- Li2Ge2(AsO6)(AsO4) (R3): DFT (r2SCAN) bulk modulus K 87 GPa
- orthorhombic Cs2ZnSF2 (Pnma): DD-r2SCANH with spin-orbit coupling energy by which the lowest direct gap exceeds the band gap with the DD-r2SCANH functional 0.25 eV
- CdZn2Sb3 (P21/c), temperature: 600, bands: hse06, carriers: holes, doping: 19: AMSET without the carriers' screening of phonons (r2SCAN's bands fitted to HSE06's, with spin-orbit coupling) AMSET-predicted Seebeck coefficient α at n_h = 10¹⁹ cm⁻³ and T = 600 K 317 μV/K, AMSET power factor S²σ at optimal hole doping at 600 K 28.6 μW/(cm K²), (S²σ)_max for hole doping along the highest-PF axis (AMSET, T = 600 K) 51.3 μW/(cm K²), AMSET p-type PF_best/PF_worst at 600 K and the optimal doping for the best axis 3.1, peak p-type ZT at 600 K with an assumed lattice thermal conductivity 1.05
- cubic HfSi (hafnium monosilicide) (F-43m): r2SCAN with independent particles and G0W0's gap, at long wavelengths independent-particle birefringence Δn in the long-wavelength limit 0.000, index of refraction n(λ → ∞) at the independent-particle level 4.43
- YRuO4 (P21/c): DFT (r2SCAN) volume 12 Å³/atom
- double perovskite barium magnesium tungstate (Fm-3m): DD-RSH-CAM with spin-orbit coupling offset of the lowest direct gap above the band gap calculated with DD-RSH-CAM 0.06 eV
- cubic K2TaSbO6 (P23): a fit to the RPA's screening (on r2SCAN's bands) range-separation parameter μ 1.34 Å⁻¹
- hexagonal CaPd5 (P6/mmm): DFT (r2SCAN) bulk modulus K 129 GPa
- CaBi2O4 (C2/c): r2SCANh (remark: without LO-TO splitting) top zone-centre optical mode 667 1/cm
- rhombohedral Ba3Sr2In2Se6 (R-3m): DFT (r2SCAN) total magnetic moment per atom 0.0 Bohr magnetons per atom
- hexagonal TiNb3O6 (P6322), gap: own, wavelength: 365, period: 100, width: 30, height: 150: Meep, on r2SCAN with the gap of VASP's r2SCAN polarization extinction ratio (PER) of the wire grid at 365 nm 19.4 dB, transmission of the wire grid at 365 nm 69 %
- Cd2SnTe3 (R3m): DD-RSH-CAM with spin-orbit coupling computed bandgap 1.2 eV
- orthorhombic NaCaLaZn3O6 (P212121), temperature: 300: Boltzmann equation in r2SCAN mean relative phonon linewidth at room temperature (r2SCAN) 8.0 %
- tetragonal CuZn4O5 (I-4): r2SCAN+U+rVV10 shear modulus G 33 GPa, tensile modulus 91 GPa
- tetragonal BeSi4S9 (P42/mnm): DFT (r2SCAN) ΔH_f -0.8 eV atom⁻¹
- AgHg2GaTe4 (I-4): HSE06+D3 ΔH_f -0.2 eV atom⁻¹
- monoclinic MoO3 (molybdenum trioxide) (Cc): r2SCAN+U total magnetic moment per atom 0.0 Bohr magnetons per atom
- trigonal LaAlTeO6 (P312), temperature: 300: DFT (r2SCAN) phonon thermal conductivity κ_ph in the direction where it is highest, from the Boltzmann equation with r2SCAN at room temperature 8.83 W/m·K, mean κ_lat at room temperature with no phonon–isotope scattering (r2SCAN phonon BTE) 8.34 W/m·K, 4ph scattering rate Γ_4ph normalised by the total rate for heat-carrying modes at room temperature (BTE with r2SCAN force constants) 3.8 %, MFP below which phonons contribute 50% of κ_lat at room temperature (r²SCAN, BTE) 29.8 nm, a-axis lattice thermal conductivity at room temperature (r2SCAN, phonon BTE) 8.83 W/m·K, lattice thermal conductivity along the b axis at room temperature (BTE, r2SCAN) 8.83 W/m·K
- orthorhombic OsP2 (osmium diphosphide) (Pnnm), temperature: 300: Boltzmann equation in PET-MAD, on a structure that the potential relaxed and DFT didn't average lattice thermal conductivity at room temperature from the Boltzmann transport equation with a machine-learned potential 36.50 W/m·K, MLIP-BTE lattice thermal conductivity κ_L in the best-conducting direction at room temperature 37.64 W/m·K, lowest directional lattice thermal conductivity at room temperature from the Boltzmann transport equation with a machine-learning interatomic potential 35.46 W/m·K, lattice thermal conductivity anisotropy ratio κ_max/κ_min at room temperature (BTE, machine-learned potential) 1.06, direction-averaged LTC in the isotopically pure limit at room temperature (MLP-based phonon BTE) 37.18 W/m·K, phonon ⟨Γ/ω⟩ at room temperature (MLIP, BTE) 0.56 %
- rhombohedral Bi4Sn3Te4 (R-3m): r2SCAN+rVV10 shear modulus G 6 GPa, tensile modulus 18 GPa
- tetragonal BaLa2Mn3Sn3 (P4/nmm): DFT (r2SCAN) ΔH_f -0.6 eV atom⁻¹
- tetragonal Sr2NiTiO5 (P4/mmm): r2SCAN+rVV10 total magnetic moment per atom 0.0 Bohr magnetons per atom
- rhombohedral Gd3InO6 (R-3): hybrid DFT (HSE06) computed bandgap 5.0 eV
- orthorhombic Sc2GeSi (Amm2), (110) surface plane: r2SCAN+rVV10 γ_surf 1.4 J m⁻²